Calculated properties

trigonal LaYPd2Ga2 [P-3m1, No. 164] was studied in r2SCAN meta-GGA (remark: metallic, and in good metals electrons carry most of the heat), where its Pugh ratio (K/G) equals 4.59, its vl equals 3.77 km/s, its sound velocity vT (shear mode) equals 1.55 km/s, its mean sound velocity vm equals 1.75 km/s, its Debye temperature θD equals 188 K and its κ_min equals 0.50 W/(m·K).

orthorhombic Sr2Ga3Ge4 [Cmce, No. 64] was studied in r2SCAN meta-GGA, where its absorption cross section per unit volume of a small sphere in water from 400 to 700 nm equals 12 μm²/μm³ and its absorption cross section per unit volume of a small sphere in water from 700 to 1350 nm equals 3.2 μm²/μm³.

AgMgVO4 [Pnma] was studied in r2SCAN shifted to the HSE06 gap, where its direct absorption onset at α = 1 μm⁻¹ equals 3.97 eV, its calculated onset energy in excess of the band gap Eg equals 0.15 eV, its direct absorption onset at α = 10 μm⁻¹ equals 4.11 eV, its absorption coefficient at 589 nm from direct transitions equals 0.00 per μm and its theoretical maximum power conversion efficiency of a 0.5 μm thick solar cell from direct absorption equals 0.0 %.

Within r2SCAN shifted to the HSE06 gap, orthorhombic Na3POSe3 [Cmc2_1, No. 36] is found to have a refractive index for 589 nm light polarised parallel to the a-axis of 2.22, a n (E ∥ b, λ = 589 nm) of 2.18 and an index of refraction along c at a wavelength of 589 nm of 1.96.